GGA-PBEsol gives the (010) surface of MgSiP2 (space group Pna21) (8.1 Å film) a γ_surf of 0.7 J m⁻².